Calculated properties

Calculations on K2SCl4 in I4/mmm, #139 with r²SCAN yield a calculated band-gap energy of 2.49 eV. With PET-OMat-S (machine-learned potential), we obtain for MgTiRu2 in P4/mmm, #123 (remark: without LO-TO splitting) a highest phonon wavenumber at q = 0 (without LO–TO splitting) of 309 cm^-1.